DFT results

According to ωB97M-V//r²SCAN+rVV10, the reaction SiCl2(g) + Cl* → SiCl3* (insertion in a surface bond) at a surface Si atom on Si(110):Cl (A = 1.25 nm² per surface cell) (remark: not checked against measurements; includes the strain of a crowded layer) has an activation barrier relative to the adsorbed state of 1.47 eV, an apparent barrier referenced to separated reactants of 1.09 eV, an Ea,rev of 1.86 eV and an overall energy barrier (largest rise from any state to a later one) of 1.47 eV. According to optB88-vdW//r²SCAN+rVV10, the reaction [C11H19O2]* + RuO4 → [C11H19O2]O2RuO2* at a full inhibitor layer of 2,2,6,6-tetramethyl-3,5-heptanedione (enol) (bound by Hthd + NH2* → C11H19O2* + NH3; 1.7 per nm²) on NH2/NH-terminated amorphous Si3N4 (4.3 NH2/nm², 4.3 NH/nm²) (A = 1.16 nm² per cell) (remark: not checked against measurements; its edge-sharing tetrahedra may be unusually reactive; its electronic state is in doubt; one patch of a glass that a learned potential made; the slab has a lower form) has an activation energy from the adsorbed state of 1.12 eV. At the rev-vdW-DF2//r²SCAN+rVV10 level, the reaction O-H* + HfCp(NMe2)3 → O-Hf(NMe2)3* + CpH (HfCp(NMe2)3 = (cyclopentadienyl)tris(dimethylamido)hafnium) on amorphous SiO2 with 4.1×10¹⁴ OH/cm² (A = 1.45 nm² per cell) (remark: r2SCAN+rVV10 missed its lab check on barriers; a lower path may exist; one patch of a glass that a learned potential made; the slab has a lower form) shows an activation energy from the adsorbed state of 1.48 eV and a transition-state energy referenced to the reactants at infinite separation of 0.33 eV. At the HSE06-D3(BJ)//r²SCAN+rVV10 level, the reaction SiH3* + H* → SiH2* + H2(g) (elimination from an adsorbed fragment; the group's H leaves with the other site's H) at two neighbouring atoms of a step's edge (Si-SiH3 and Si-H) on bilayer-stepped 4H-SiC(000-1), otherwise H-saturated (A = 2.62 nm² per surface cell) (remark: not checked against measurements) shows a ΔE‡ of 3.18 eV and an Ea,rev (from adsorbed products) of 1.75 eV. At the optB88-vdW//r²SCAN+rVV10 level, the reaction C3H7Cl2Si* + H2 → C3H8Cl2Si + H* at a full inhibitor layer of trichloro(propyl)silane (bound by Si(nPr)Cl3 + H* → SiC3H7Cl2* + HCl; 2.7 per nm²) on amorphous Al2O3 with 7.2×10¹⁴ OH/cm² (A = 1.11 nm² per cell) (remark: r2SCAN+rVV10 missed its lab check on layers' densities and losses; a higher saddle may lie on the way; one patch of a glass that a learned potential made; other bonds change too; the slab has a lower form) shows an activation energy from the adsorbed state of 2.22 eV and a transition-state energy referenced to the reactants at infinite separation of 2.05 eV. According to r²SCAN+rVV10, the reaction AsH3(g) → AsH2* + H* (dissociative adsorption) at neighbouring atoms of two dimers in one row (bare Ge and bare Ge) on clean Ge(001) 2×1 (A = 2.56 nm² per surface cell) (remark: this method missed its lab check on barriers) has an activation barrier relative to the adsorbed state of 0.42 eV, an apparent barrier referenced to separated reactants of -0.40 eV and an Ea,rev of 1.14 eV. At the optB88-vdW//r²SCAN+rVV10 level, the reaction O-H* + HfCp(OMe)3 → O-Hf(OMe)3* + CpH (HfCp(OMe)3 = (cyclopentadienyl)trimethoxohafnium) on wz-CoO(0001) with 5.7 bridging OH nm⁻², as a model of the native oxide on cobalt (A = 1.40 nm² per cell) (remark: r2SCAN+rVV10 missed its lab check on barriers; includes a rearrangement of the surface; other bonds change too; this method nearly closes the oxide's gap) shows an activation energy from the adsorbed state of 0.73 eV. At the r²SCAN+rVV10 level, the reaction PH2* → PH* + H* (decomposition of an adsorbed fragment; the group's H moves to a surface Ge atom that is two bonds from its site, and its P atom bonds to a surface Ge atom that is two bonds from its site) at the two atoms of one dimer (Ge-PH2 and Ge-H) on otherwise bare Si(001)-2×1 with a single-atomic-layer Ge termination (A = 2.36 nm² per surface cell) (remark: this method missed its lab check on barriers; a spin crossing wasn't calculated; a state with two lone dangling bonds may have a lower, spin-polarized form) shows a ΔE‡ of 1.16 eV and an Ea,rev of 0.81 eV.